DFT results

We ran DFT (r2SCAN) on ZrPd6Au5 (Cmmm) and found that its volumetric mass density is 14.51 g/cm³, its formation energy with respect to competing phases is -21 meV/atom, its atomisation energy per atom is 4.33 eV/atom and its density of states at the Fermi energy is 0.34 per eV per atom. We ran DFT (r2SCAN) on TiTa2O6 (P-1) and found that its volumetric mass density is 8.21 g/cm³ and its atomisation energy per atom is 7.22 eV/atom. When Ti₅GeN₄ (P6₃/mmc) is calculated with DFT (r2SCAN), the volumetric mass density is 5.68 g/cm³, the formation energy with respect to competing phases is 13 meV/atom, the atomisation energy per atom is 6.33 eV/atom and the density of states at the Fermi energy is 0.45 per eV per atom. We ran DFT (r2SCAN) on InGaO2 (R32) and found that its volumetric mass density is 6.07 g/cm³, its formation energy with respect to competing phases is 167 meV/atom and its atomisation energy per atom is 4.25 eV/atom. We ran r2SCAN+rVV10 on ScV3O9 (P21) and found that its volumetric mass density is 4.28 g/cm³, its formation energy with respect to competing phases is 43 meV/atom and its atomisation energy per atom is 6.21 eV/atom. We ran DFT (r2SCAN) on TiNbOs (Cmcm) and found that its volumetric mass density is 11.61 g/cm³, its formation energy with respect to competing phases is 7 meV/atom, its atomisation energy per atom is 6.94 eV/atom and its density of states at the Fermi energy is 0.37 per eV per atom. When In₄PbBi₄ (I4/m) is calculated with r2SCAN+rVV10, the volumetric mass density is 9.50 g/cm³, the formation energy with respect to competing phases is 110 meV/atom, the atomisation energy per atom is 2.58 eV/atom and the density of states at the Fermi energy is 0.56 per eV per atom. We ran DFT (r2SCAN) on LaSiBO₅ stillwellite (P3₁) and found that its volumetric mass density is 4.64 g/cm³, its formation energy with respect to competing phases is -26 meV/atom and its atomisation energy per atom is 6.87 eV/atom. We ran DFT (r2SCAN) on 6H-BaTcO3 (P63/mmc) and found that its volumetric mass density is 6.94 g/cm³, its formation energy with respect to competing phases is -73 meV/atom and its atomisation energy per atom is 5.78 eV/atom. When Ti₂VC₂ (R3̄m) (spin-restricted) is calculated with DFT (r2SCAN), the volumetric mass density is 4.98 g/cm³, the atomisation energy per atom is 6.57 eV/atom and the density of states at the Fermi energy is 0.797 per eV per atom. We ran r2SCANh on Sr₁₅RhGe₁₆O₄₈ (Fmm2) and found that its volumetric mass density is 6.40 g/cm³ and its formation energy with respect to competing phases is 113 meV/atom. We ran DFT (r2SCAN) on Ag₄AuZn₄ (I4/mmm) and found that its volumetric mass density is 10.42 g/cm³, its formation energy with respect to competing phases is 25 meV/atom, its atomisation energy per atom is 2.38 eV/atom and its density of states at the Fermi energy is 0.24 per eV per atom. When As₃Te₄ (R3̄m) is calculated with DFT (LDA), the volumetric mass density is 6.78 g/cm³, the formation energy with respect to competing phases is 41 meV/atom and the density of states at the Fermi energy is 0.48 per eV per atom. We ran r2SCAN+rVV10 on Cs₃Sb₂I₉ (P3̄m1) and found that its volumetric mass density is 4.69 g/cm³, its formation energy with respect to competing phases is -46 meV/atom and its atomisation energy per atom is 2.53 eV/atom. When WCrB (Pnma) is calculated with DFT (r2SCAN), the volumetric mass density is 12.79 g/cm³, the formation energy with respect to competing phases is 17 meV/atom, the atomisation energy per atom is 6.17 eV/atom and the density of states at the Fermi energy is 0.59 per eV per atom. When perovskite SrTaO₂N is calculated with DFT (r2SCAN), the volumetric mass density is 8.07 g/cm³, the formation energy with respect to competing phases is 48 meV/atom and the atomisation energy per atom is 6.67 eV/atom. When elpasolite K₂NaAlF₆ is calculated with DFT (r2SCAN), the volumetric mass density is 3.04 g/cm³, the formation energy with respect to competing phases is -47 meV/atom and the atomisation energy per atom is 4.64 eV/atom. When K2NaAlF6 (Fm-3m) is measured, the density is 2.99 g/cm³ (elpasolite, given as specific gravity). We ran DFT (r2SCAN) on LaMg₂Ni (Cmcm) and found that its volumetric mass density is 4.58 g/cm³, its formation energy with respect to competing phases is -14 meV/atom, its atomisation energy per atom is 3.21 eV/atom and its density of states at the Fermi energy is 0.61 per eV per atom. When Ag₈Hg₈NiSb₇Se₁₆ (P1) is calculated with r2SCAN+rVV10, the volumetric mass density is 7.73 g/cm³, the formation energy with respect to competing phases is 74 meV/atom, the atomisation energy per atom is 2.61 eV/atom and the density of states at the Fermi energy is 0.22 per eV per atom. We ran DFT (r2SCAN) on CaB₄S₇ (Pmn2₁) and found that its volumetric mass density is 2.69 g/cm³, its formation energy with respect to competing phases is 43 meV/atom and its atomisation energy per atom is 4.74 eV/atom. When Y₃₁RuAg₃₂ (Im3̄m) is calculated with DFT (r2SCAN), the volumetric mass density is 6.96 g/cm³, the formation energy with respect to competing phases is 28 meV/atom, the atomisation energy per atom is 3.83 eV/atom and the density of states at the Fermi energy is 0.62 per eV per atom. When Mg₅AgGa₂ (Pbam) is calculated with DFT (r2SCAN), the volumetric mass density is 3.96 g/cm³, the formation energy with respect to competing phases is 43 meV/atom, the atomisation energy per atom is 2.26 eV/atom and the density of states at the Fermi energy is 0.34 per eV per atom. We ran DFT (r2SCAN) on PtSn₁₁O₂₄ (Pmmm) and found that its volumetric mass density is 7.25 g/cm³, its formation energy with respect to competing phases is 5 meV/atom and its atomisation energy per atom is 4.81 eV/atom. We ran DFT (LDA) on Sn₂Te₂Se (R3̄m) and found that its volumetric mass density is 6.81 g/cm³, its formation energy with respect to competing phases is 24 meV/atom and its density of states at the Fermi energy is 0.36 per eV per atom. We ran r2SCAN+rVV10 on AgCuCdSiSe4 (I-4) and found that its volumetric mass density is 5.52 g/cm³, its formation energy with respect to competing phases is 7 meV/atom and its atomisation energy per atom is 3.47 eV/atom. When LaLuO2 (R-3m) is calculated with DFT (r2SCAN), the volumetric mass density is 9.54 g/cm³, the formation energy with respect to competing phases is 65 meV/atom, the atomisation energy per atom is 6.61 eV/atom and the density of states at the Fermi energy is 0.16 per eV per atom. We ran DFT (r2SCAN) on Sc6Cu5Ge (Immm) and found that its volumetric mass density is 5.30 g/cm³, its formation energy with respect to competing phases is 37 meV/atom, its atomisation energy per atom is 4.33 eV/atom and its density of states at the Fermi energy is 0.62 per eV per atom. We ran DFT (r2SCAN) on Nb₃C₂ (R3̄m) and found that its volumetric mass density is 7.75 g/cm³, its formation energy with respect to competing phases is 16 meV/atom, its atomisation energy per atom is 7.54 eV/atom and its density of states at the Fermi energy is 0.34 per eV per atom. When CsNbN₂ (Fd3̄m) is calculated with r2SCAN+rVV10, the volumetric mass density is 4.83 g/cm³, the formation energy with respect to competing phases is 15 meV/atom and the atomisation energy per atom is 5.33 eV/atom. We ran DFT (r2SCAN) on Bi2SnS4 (R-3m) and found that its volumetric mass density is 5.94 g/cm³, its formation energy with respect to competing phases is 45 meV/atom and its atomisation energy per atom is 3.21 eV/atom. We ran DFT (r2SCAN) on Ca2Rh3As3 (Immm) and found that its volumetric mass density is 6.80 g/cm³, its formation energy with respect to competing phases is 43 meV/atom, its atomisation energy per atom is 4.54 eV/atom and its density of states at the Fermi energy is 0.33 per eV per atom. We ran r2SCAN+rVV10 on ThSc₃P₄ (Cmmm) and found that its volumetric mass density is 4.98 g/cm³, its formation energy with respect to competing phases is 32 meV/atom, its atomisation energy per atom is 5.83 eV/atom and its density of states at the Fermi energy is 0.22 per eV per atom.